HSE06 gives triclinic Sn₁₅RhMg₇TlO₄₀ (P1) a formation energy per atom of -1.80 eV atom⁻¹.